CuCoMnGe₂ (space group P3m1, #156) / r2SCAN / mean atomic volume 14 Å³/atom